| compound | space group | case | functional | remark | result |
|---|---|---|---|---|---|
| α-cristobalite SiO2(101) surface with a single-silanol density of 4.9 nm⁻² | - | reaction O-H* + SbBr3 → O-SbBr2* + HBr (first ligand exchange), 1.63 nm² supercell | transition-state theory on rev-vdW-DF2//r²SCAN+rVV10 | r2SCAN+rVV10 missed its lab check on barriers; a higher saddle may lie on the way; the products lie above the transition state | log10 of the reaction rate per free site in s⁻¹ from the gas at 1 Torr and 100 °C -1.3; log10 of the reaction rate per free site in s⁻¹ from the gas at 1 Torr and 200 °C -1.0; log10 of the reaction rate per free site in s⁻¹ from the gas at 1 Torr and 300 °C -0.8; log10 of the reaction rate per free site in s⁻¹ from the gas at 1 Torr and 400 °C -0.6; log10[k(100 °C)/s⁻¹], starting from the adsorbed state 3.5; log10[k(200 °C)/s⁻¹], starting from the adsorbed state 5.4 |
| cubic Ni3Si | Pm-3m | rhodium diffusing by the vacancy mechanism, substitutional on the Ni site, paired with a Ni vacancy, chemical potentials limited by the elemental phases or spontaneous vacancy formation, competing compounds neglected | r2SCAN | this method missed its lab check; an upper bound; diffusion in real samples may be far faster | activation energy of diffusion with equilibrium vacancies, Ni-rich 2.63 eV; activation energy of diffusion with equilibrium vacancies, Si-rich 2.05 eV |
| OH/H-terminated Si(100)-(2×1) (one of each per dimer, all OH on the same side of the dimer row) | - | O atom (in a molecule with no bond to the surface; bonded to H and C; donating an H bond to O) of intact adsorbed CF3COOH, coverage = 0.85/nm2 | HSE06 ΔSCF on r²SCAN+rVV10 geometries | the surface is metastable, as it has a lower form; at best metastable, as a reacted form is lower; less sure, as electrons probably drifted into a level that the hole pulls down | EB(O 1s) (adsorbate-free surface E_vac = 0, calibrated to one experimental line) 538.66 eV |
| wurtzite ZnO | P6_3mc | sodium–nitrogen complex (Na_Zn–N_O), most favourable atomic arrangement for each defect charge | r2SCAN | not checked against measurements | ΔV_rel (q = +2, EF = EV) 25.2 Å^3; relaxation volume of the defect with charge +2, electron chemical potential at the CBM 28.5 Å^3; strain derivative of the defect formation energy, dE_f/dε, for biaxial tension in the (001) plane, q = +2, EF at the VBM -272 meV/%; strain derivative of the defect formation energy for uniaxial stress along [100] (tensile strain positive), charge state +2, EF at the VBM, minimum over defect orientations -100 meV/%; upper limit over orientations of the formation energy vs. tensile strain slope, uniaxial stress along [100], charge +2, Fermi energy at the valence band edge -51 meV/% |
| AlN(10-10) terminated by one NH2 per surface Al atom and one H per surface N atom | - | recoil ejection of Al(NH2) from the surface, T = 0 K, supercell area 0.93 nm², one trajectory following a 17.25 eV outward normal recoil of the whole Al(NH2) species, with its Al atom 2.49 Å deeper than the topmost atom and 3 Al–N bonds to the surface | r²SCAN molecular dynamics | - | kinetic energy of Al(NH2) along the surface normal at t = 6.17 fs 15.61 eV; kinetic energy of Al(NH2) along the surface normal at t = 12.6 fs 12.47 eV; kinetic energy of Al(NH2) along the surface normal at t = 19.36 fs 9.53 eV; kinetic energy of Al(NH2) along the surface normal at t = 28.2 fs 6.80 eV; kinetic energy of Al(NH2) along the surface normal at t = 37.2 fs 5.11 eV; kinetic energy of Al(NH2) along the surface normal at t = 49.2 fs 3.60 eV |
| CH3CH(CH3)OH* → CH3C(CH3)OH* + H* on Ru(0001) already carrying 4.9 × 10¹⁴ C2H5/cm² | - | supercell area of 1.02 nm² | r²SCAN+rVV10//rev-vdW-DF2 | the same calculation in rev-vdW-DF2 missed its lab check on clean surfaces' barriers; the layer has a lower arrangement that the search missed; the search may have missed a lower arrangement of the layer | ETS − EIS, with the adsorbed reactant as initial state 1.49 eV; ETS relative to the gas-phase reactant 0.70 eV; ETS(covered) − ETS(clean), both relative to the gas phase 1.03 eV |
| hydroxylated monoclinic HfO2(-111) slab carrying 2.3 bridging and 2.3 terminal OH groups per square nanometer | - | band of the Hf-O stretch of OH bonded to Hf and Zn (one mode per cell) at the reacting site after the step O-H* + ZnEt2 → O-ZnEt* + C2H6, 1.3 nm² surface cell | PBEsol | such values missed their lab check in r2SCAN+rVV10; the product may have lower forms | harmonic normal-mode frequency 468 cm-1 |
| SiH2* → SiH* + H* on Ir(100) | - | - | rev-vdW-DF2 | this method missed its lab check; no saddle was found on the path | forward barrier on the proposed reaction coordinate, measured from the adsorbed reactant 0.00 eV |
| amorphous InGaZnO4 with 6.9 OH per nm² | - | gain peak (mostly the bend of OH bonded to Ga and In) in the infrared difference spectrum (after less before, reacting groups only, field normal to the surface, 20 cm-1 line width) of the step O-AlCl2* + H2O → O-AlCl(OH)* + HCl (earlier: AlCl3 monomer binds at O-H and loses Cl as HCl), 1.2 nm² cell | r²SCAN+rVV10 | not checked against measurements; one small patch, and a learned potential made the glass; noisy force constants; the product may have lower forms | ΔIIR gained per cell (equal-height single line) 7.2 km/mol |
| Lu2Ni2In | Cmmm | with the a axis shorter than b | LAK | not checked against measurements | a-axis ρ₀λ figure of merit in the constant-mean-free-path approximation 9.56 ×10⁻¹⁶ Ω m²; ρλ along the b axis at constant λ 29.3 ×10⁻¹⁶ Ω m²; c-axis ρ₀λ figure of merit in the constant-mean-free-path approximation 11.2 ×10⁻¹⁶ Ω m²; orientation-averaged ρ₀λ figure of merit in the constant-mean-free-path approximation 13.1 ×10⁻¹⁶ Ω m² |
| alpha-Al2O3 | R-3c | gallium–carbon complex (Ga_Al–C_O), charge +3, spin 1/2, about C1 symmetry, nucleus: O with 3 Al at 1.84 to 1.96 Å and 1 Ga at 1.91 Å, 2.58 Å from the atom with the most spin | HSE06 | - | smallest-magnitude principal value of the ¹⁷O hyperfine tensor -8.32 MHz; principal component of A(¹⁷O) with the second-largest magnitude -8.49 MHz; oxygen-17 hyperfine interaction tensor eigenvalue farthest from zero -34.7 MHz; core correction A1c to the ¹⁷O Fermi-contact hyperfine coupling 6.93 MHz |
| Mg at the coincidence interface of Ir(111) with bcc Ta(110) | - | one solute atom per 0.77 nm², matched at 6:5 surface cells, rotated by 19.5°, Ta strained by 0.8% and -1.3% | r2SCAN | not checked against measurements; an idealized interface, with no sites tried inside the Ta; the conductor would break within itself first | solute segregation energy from a bulk Ir substitutional site to the Ta fracture surface (negative = favourable) 0.40 eV |
| Ta substituting on the Al site at the (211) twin interface in the θ phase CuAl2 | - | 0.74 nm² per solute atom | PBEsol | not checked against measurements | free-surface minus interface segregation energy per solute atom (Rice-Wang, negative = embrittling), with the most stable site on either fracture surface 0.60 eV |
| oxidative attack by H2SO5 on the Ge–H bond of GeH3-H in water | - | one-step oxidation by 1 molar preassociated etchant with 3 added explicit waters | PBE0-D3(BJ)/SMD//B3LYP-D4 | this method missed its lab check; the change with temperature is unreliable; B3LYP-D4 and ωB97M-V disagree, so the saddle may be misplaced; ωB97M-V's barriers for Ge and SiGe are far above those from measured etch rates | log10 of the Eyring rate constant per bond (s⁻¹) at 80 °C and 1 M preassociated etchant -2.5; log10 of the Eyring rate constant per bond (s⁻¹) at 130 °C and 1 M preassociated etchant -1.4 |
| TiF3 on Si/Ti-terminated Ti5Si3(0001) | - | - | detailed balance with unit sticking on r²SCAN+rVV10//rev-vdW-DF2 | the same calculation in rev-vdW-DF2 missed its lab check on binding energies; run without spin, with rev-vdW-DF2's change with spin added; the program warned about an electronic state | base-10 logarithm of the desorption rate constant in s⁻¹ at 200 °C -21.4; base-10 logarithm of the desorption rate constant in s⁻¹ at 300 °C -14.5; base-10 logarithm of the desorption rate constant in s⁻¹ at 400 °C -9.7 |
| luzonite Ga0.75Al0.25As | - | interstitial molybdenum (Mo_i), ordered alloy | DD-RSH-CAM | a lower state may be missing; this method missed its lab check on levels | PL band width W(300 K) for electron capture by the +1 state 0.22 eV |